Simulation summary

[r²SCAN] Hf2NiC (110) surface (Cmcm, #63), 6.5 Å film: mean NN distance = 2.249 angstrom, film thickness t from the outermost nuclear positions = 5.883 angstrom, minimum atomic pair distance r_min = 2.112 angstrom